Simulation summary

With vdW-DF2, we obtain for Cu2CdSiSe4 (I-42m) an enthalpy of formation of -0.39 eV per atom.
With DFT-PBEsol, we obtain for Ba4Sn2SO7 (C2/m) a lowest zone-centre optic mode frequency (negative when imaginary) of 40.02 1/cm.
Calculations on Rh6SnPb (Cm, No. 8) with PET-OMAD-S (machine-learned potential) yield a polycrystalline shear modulus in the Voigt-Reuss-Hill approximation of 87.86 GPa, a VRH Young's modulus of 233.7 GPa, a highest zone-center phonon frequency of the computed cell of 220.8 1/cm, a total energy with respect to the Cmmm-ordered phase of -2.742 meV/atom, a Hill-averaged Poisson ratio of 0.330 and a polycrystalline longitudinal sound velocity of 5.173 km/s.
With PET-OMAD-S (machine-learned potential), we obtain for Pt5PbGe (P4/mmm) a polycrystalline shear modulus in the Voigt-Reuss-Hill approximation of 48.62 GPa, a VRH Young's modulus of 134.4 GPa, a C11 of 247.1 GPa, a C12 of 179.9 GPa, a C13 of 155.3 GPa and a C33 of 241.6 GPa.